Simulation summary

r2SCAN+U run on trigonal Ba3AgFe2O9 (barium silver iron oxide) (space group P-3m1) finished: mean Bader charge (Ag) = 1.27 e, mean Bader charge (Ba) = 1.60 e, mean Bader charge (Fe) = 1.92 e, mean Bader charge (O) = -1.10 e
r2SCAN meta-GGA run on Mg2Rh4AlGe (space group P4/mmm) finished: volume = 14 Å³ per atom